DFT results

crystal, space group, case, method, remark, result
W substituting for one Al atom at a depth of 4.1 Å in Al/Co-terminated CoAl(110), -, -, BEEF-vdW on rescaled rev-vdW-DF2 geometries, the same calculation in rev-vdW-DF2 missed its lab check on pure metals, "substitution energy (W taken from solid W, Al returned to solid Al) 1.65 eV"
gas-phase dissociative ionization e⁻ + GaMe(NH3) → GaMe + NH3⁺ + 2 e⁻, -, -, CCSD(T)//ωB97X-D3(BJ), not checked against measurements, thermochemical threshold energy at 0 K 10.43 eV
a-InGaZnO4 (cooling rate 3 K/ps), -, "O atom (bonded to 3 In and 1 Zn; 3.36 Å from the defect) at an O vacancy holding one H (charge +1; as H on metal; the missing O was bonded to 1 In, 1 Ga and 2 Zn; nearest metals Ga at 1.9 Å, Zn at 2.1 Å, Zn at 2.5 Å, In at 2.6 Å and Ga at 3.5 Å)", r2SCAN meta-GGA, "not checked against measurements; a learned potential made the glass; without the cell's charged background, about 0.2 eV higher per unit of positive charge; with the core hole its sign may differ", initial-state O 1s binding-energy shift (relative to its element's mean in the defect-free film) -0.05 eV; initial-state O 1s binding-energy shift (relative to the same atom without the defect) 0.13 eV
wurtzite Al0.67Sc0.33N with In on 2.08% of the cation sites, -, "stress-free, one quasi-random Al31Sc16InN48 cell, single domain", DFT (PBEsol), not checked against measurements, elastic constant C11 292 GPa; elastic constant C12 147 GPa; elastic constant C13 132 GPa; elastic constant C33 186 GPa; elastic constant C44 95 GPa
trivalent Si center back-bonded to two N atoms and one O atom near the Si(001)/Si2N2O interface, -, "3.4 Å into the amorphous Si2N2O from interface 2, total charge 0, reaction: Si• + H2 → Si-H + H", LC-ωPBE + transition-state theory with a kT/h prefactor, "one path at one site in one model; the released atom ends up bonded, not free; an end point may not be fully relaxed; not checked against measurements", log10 of the zero-point-corrected forward rate per second (at 125 °C) 3.7; log10 of the zero-point-corrected forward rate per second (at 400 °C) 7.7
hydrogenated a-SiC containing 42 atom % H (Si40C44H60 supercell), -, "reaction Si-CH3 + HCl → Si-Cl + CH4 of one molecule with one Si-CH3 bond, at one 1.88 Å bond picked for a low transition state and as typical, with the attacked Si bonded to 4 C, and the leaving C to 3 H and 1 Si at angles of 106°, 108° and 120° to the bond", rev-vdW-DF2 on r2SCAN+rVV10 geometries, the same calculation in r2SCAN+rVV10 missed its lab check on reaction energies; the glass is a bond-switching model, "reaction energy (from the free gas and the empty glass, with the by-product removed to the gas, negative if favourable) -1.25 eV"
an adlayer of atomic I on Si-terminated NbSi2(10-12), -, 1.53 nm² cell, rev-vdW-DF2, not checked against measurements; the surface itself rearranges; at best metastable in rev-vdW-DF2, "mean formation energy per adsorbate (8.5 per nm², against I2(g)) -1.07 eV"
dissociation of adsorbed Ta(NH)I4 to adsorbed TaI4 and NH on N-terminated ε-TaN(10-11), -, -, harmonic transition-state theory on r2SCAN+rVV10//rev-vdW-DF2, the same calculation in rev-vdW-DF2 missed its lab check on barriers, "log10 of the forward rate constant in s⁻¹ (200 °C) -0.6; log10 of the forward rate constant in s⁻¹ (300 °C) 1.6; log10 of the forward rate constant in s⁻¹ (400 °C) 3.3; log10 of the backward rate constant in s⁻¹ (300 °C, per site at unit coverages) -0.2"
isolated neutral Co–Y atom pair, -, "lowest-lying state found, classical elastic scattering, repulsive part of the interaction, vs. relative kinetic energy", scalar-relativistic r2SCAN, not checked against measurements, momentum-transfer cross section (at 100 eV) 3.56 Å²; momentum-transfer cross section (at 300 eV) 2.33 Å²; momentum-transfer cross section (at 1000 eV) 1.35 Å²; momentum-transfer cross section (at 3000 eV) 0.700 Å²
"In-Ga-Zn oxide (amorphous, 2:1:1 metal atomic ratio)", -, "In atom (bonded to 5 O; 3.29 Å from the defect) at an O vacancy holding two H (charge +2; as one H on metal and a hydroxyl; the missing O was bonded to 3 In and 1 Zn; nearest metals Zn at 1.8 Å, In at 2.1 Å, In at 2.4 Å, In at 2.4 Å and Ga at 3.8 Å)", LAK on r2SCAN geometries, "such values missed their lab check, which had only other elements; a learned potential made the glass", quadrupole coupling C_Q of ¹¹⁵In 121 MHz
m-ZrO2, -, "cobalt at the zirconium position, total spin moment of 5 μB in the +2 charge state and 4 μB in the +1 charge state", r2SCAN meta-GGA, the same atoms are lower as another defect; the spin is unsure; one charge would lose its carrier to a band, mass-weighted displacement ΔQ between the charge states (+2/+1) 2.02 amu^½ Å; largest displacement of an atom between the charge states (+2/+1) 0.15 Å
amorphous In-Ga-Zn oxide (In:Ga:Zn = 5:1:3), -, "Zn atom (neighbours O at 1.95, 1.96 and 1.97 Å; nearest metal Zn at 2.69 Å; 1.88 Å from the defect) with the most spin in its sphere at an O vacancy (charge +1; the missing O was bonded to 3 In and 1 Zn; nearest metals Zn at 1.9 Å, In at 2.1 Å, In at 2.2 Å, In at 2.8 Å and Zn at 3.0 Å)", HSE06 on r2SCAN geometries, a learned potential made the glass; it may ionize in a larger cell; this form is never the stable one in HSE06, net s spin on the atom (in its PAW sphere) 0.057 electrons; net p spin on the atom (in its PAW sphere) 0.047 electrons; net d spin on the atom (in its PAW sphere) 0.004 electrons
"bare Cu(111) versus methylated amorphous SiO2 (a model of SiOCH), with 2.8 Si-CH3 and 1.4 OH per nm²", -, "initial uptake of bis(ethylcyclopentadienyl)ruthenium after the inhibitor hexafluoroacetylacetone (enol) (100 Pa; a full layer wherever it stays), precursor at 10 Pa", transition-state theory on rev-vdW-DF2//r2SCAN+rVV10 (no better than guessing on published processes), "this method missed its lab check on sticking probabilities; first steps on ideal surfaces, not a film's selectivity; one patch of a glass that a learned potential made; the limits are for a further step that takes 1 s or no time; the slab may have a lower form; this approach missed its lab check on selectivity; uptake on Cu(111) may be too high; uptake on SiOCH may be too high", lower limit of log10 of the uptake rate on Cu(111) over that on SiOCH (150 °C) 12.1; lower limit of log10 of the uptake rate on Cu(111) over that on SiOCH (250 °C) 11.2; lower limit of log10 of the uptake rate on Cu(111) over that on SiOCH (350 °C) 8.9; upper limit of log10 of the uptake rate on Cu(111) over that on SiOCH (150 °C) 17.2; upper limit of log10 of the uptake rate on Cu(111) over that on SiOCH (250 °C) 13.0; upper limit of log10 of the uptake rate on Cu(111) over that on SiOCH (350 °C) 10.4
electron-impact cracking of BHI2 gas to BI2⁺ + H + 2e⁻, -, -, B2GP-PLYP-D3(BJ)//ωB97X-D3(BJ), not checked against measurements, thermochemical threshold energy at 0 K 10.94 eV
Mo(110) with adsorbed CHC(C)O, -, -, RPBE//rev-vdW-DF2, the same calculation in rev-vdW-DF2 missed its lab check, "formation energy (against CH4(g), H2O(g) and H2(g)) 4.29 eV"
P63mc phase of GaN incorporating 2.7×10²¹ Ge atoms per cm³ in place of 6.25% of its Ga atoms, -, "neutral dopants in a periodic supercell, undoped r2SCAN lattice parameters, without SOC", LAK on r2SCAN geometries, not checked against measurements; the Fermi level is uncertain, Fermi level above the conduction band edge 1.842 eV
Rh2Si, Pnma, Si on Rh's site paired with one Rh vacancy, RPBE, the same calculation in r2SCAN missed its lab check on diffusion in compounds, "migration barrier (along a) 1.22 eV; activation energy of diffusion, formation plus migration (along a, stoichiometric crystal at 300 °C) 4.81 eV; migration barrier counted from the lowest metastable state on its path (along a) 1.18 eV; migration barrier (along b) 0.98 eV; activation energy of diffusion, formation plus migration (along b, stoichiometric crystal at 300 °C) 4.58 eV; migration barrier counted from the lowest metastable state on its path (along b) 0.94 eV"
"In-Ga-Zn oxide (amorphous, 2:2:1 metal atomic ratio)", -, "Zn atom (bonded to 5 O; 2.51 Å from the defect) at interstitial H (charge -1; as a hydroxyl; nearest metals Zn at 2.5 Å, In at 2.6 Å, In at 2.6 Å, Zn at 2.9 Å and Ga at 3.0 Å)", LAK on r2SCAN geometries, "such values missed their lab check; a learned potential made the glass; metals trap two of the electrons, and in HSE06 such forms are almost never as stable as charge +1; includes a lasting rearrangement of the glass", quadrupole coupling C_Q of ⁶⁷Zn 12.6 MHz
Ba2BiSb2, Immm, "r2SCAN structure, axes a < b < c", HSE06 + Boltzmann transport with a constant mean free path, "not checked against measurements; without dispersion, so weakly bound layers or chains may lie too far apart", "transverse orbital magnetoresistance Δρ/ρ (averaged over three axes, with field times mean free path at 100 T nm) 2.4 %; transverse orbital magnetoresistance Δρ/ρ (averaged over three axes, with field times mean free path at 1000 T nm) 58 %; longitudinal orbital magnetoresistance Δρ/ρ (averaged over three axes, with field times mean free path at 100 T nm) 1.4 %; longitudinal orbital magnetoresistance Δρ/ρ (averaged over three axes, with field times mean free path at 1000 T nm) 46 %"
the gas-phase dissociative electron attachment e⁻ + EtSH → C2H5⁻ + SH, -, parent molecule: ethanethiol, B2GP-PLYP-D3(BJ)//ωB97X-D3(BJ), not checked against measurements, thermochemical threshold energy at 0 K 3.36 eV
"In-Ga-Zn oxide (amorphous, 1:4:1 metal atomic ratio)", -, "Ga atom (neighbours O at 1.82, 1.86, 1.88 and 1.88 Å; nearest metal Ga at 2.82 Å; 4.3 Å from the defect) at an O vacancy (charge +1; the missing O was bonded to 1 In and 3 Ga; nearest metals Ga at 1.8 Å, Ga at 2.1 Å, Ga at 2.5 Å, In at 2.5 Å and Ga at 3.2 Å)", LAK on r2SCAN geometries, not checked against measurements; a learned potential made the glass; the isotropic part lacks core polarization; this form is never the stable one in HSE06, isotropic ⁶⁹Ga hyperfine coupling 24.7 MHz; principal ⁶⁹Ga hyperfine value (smallest in size) 23.3 MHz; principal ⁶⁹Ga hyperfine value (middle in size) 23.6 MHz; principal ⁶⁹Ga hyperfine value (largest in size) 27.1 MHz
"AlN(10-10), with one NH2 on each top Al and one H on each top N", -, "band of the Al-N stretch of NH2 bonded to Al (mixed with the motion of the slab's own bonds; 2 modes per cell) at the reacting site before the step N-H* + SiMe3(NMe2) → N-SiMe3* + HNMe2, 0.9 nm² cell", rev-vdW-DF2, -, mean length of the stretching bonds 1.844 Å
the aqueous cleavage of the Si-N bond of Si(NH2)2(OH)-NHSiH3 (a cluster model of silicon nitride) by water (helped by ethylenediamine), -, "3 further explicit waters, etchant at 1 mol/L, associative path", ωB97M-V/SMD//B3LYP-D4, this method missed its lab check, "Gibbs energy of the third intermediate relative to the separated reactants (adduct, 25 °C) 16.6 kJ/mol; Gibbs energy of the fourth transition state relative to the separated reactants (Si-N breaks, 25 °C) 27.4 kJ/mol; Gibbs energy of the product complex relative to the separated reactants (25 °C) -14.3 kJ/mol"
gas-phase dissociative ionization e⁻ + PH2(OEt) → PH(OEt)⁺ + H + 2 e⁻, -, -, B2GP-PLYP-D3(BJ)//ωB97X-D3(BJ), not checked against measurements, thermochemical threshold energy at 0 K 10.88 eV
CH3NCCH2_ads → CH3NCCH_ads + H_ads on aluminum-terminated RuAl(100), -, -, r2SCAN+rVV10//rev-vdW-DF2, the same calculation in rev-vdW-DF2 missed its lab check, activation barrier from the adsorbed reactant 1.38 eV; energy of the transition state relative to the gas-phase reactant -1.10 eV
removal of one fluorine atom from an isolated CH3CHF molecule to leave CH3CH, -, parent molecule: 1-fluoroethyl radical, r2SCAN-D4//ωB97X-D3(BJ), not checked against measurements; a ground state's spin is unsure, bond dissociation energy at 0 K 5.13 eV
N vacancy with added O near the interface of SiO2 on the polar faces of GaN, -, "d = 1.3 Å into GaN, interface 1: Ga-polar GaN(0001)/SiO2", r2SCAN meta-GGA, one site in one model; the defect moves or rebonds away from this site; includes a wider rearrangement of the stack; not checked against measurements, binding energy (positive if bound) relative to a free O atom (Fermi level at the CBM of GaN) 6.96 eV
gas-phase electron-impact dissociative ionization RuF(CO) + e⁻ → CO⁺ + RuF + 2e⁻, -, -, B2GP-PLYP-D3(BJ)//ωB97X-D3(BJ), not checked against measurements, thermochemical threshold energy at 0 K 16.14 eV
gas-phase dissociative ionization e⁻ + Ti(NH2)2(NMe2)2 → Ti(NH2)(NMe2)2 + NH2⁺ + 2 e⁻, -, -, B2GP-PLYP-D3(BJ)//ωB97X-D3(BJ), not checked against measurements, thermochemical threshold energy at 0 K 14.99 eV
NbAl3, I4/mmm, "(213) surface, outer planes as cut: Al/Al/Nb/Al at depths of 0.0/0.4/0.7/1.1 Å, axes: 3.8 × 3.8 × 8.6 Å", r2SCAN+rVV10//rev-vdW-DF2, not checked against measurements, work function 4.2 eV
V2N, #162, "cobalt at the nitrogen position, energetically preferred site among the inequivalent ones", r2SCAN meta-GGA, not checked against measurements, solution energy (against bulk Co and N2) 5.57 eV
interstitial chlorine just below the silicon-terminated (111) surface of CoSi2, -, "energetically most favourable site 2.58–5.16 Å into the slab, at 2.0 Cl atoms per square nanometre", rev-vdW-DF2, "a whole plane shifted sideways, so it may depend on the slab's size", height of Cl above the clean surface's top atoms -3.26 Å; distance from Cl to the nearest Co 2.04 Å; distance from Cl to the nearest Si 2.13 Å; Bader charge of Cl -0.94 e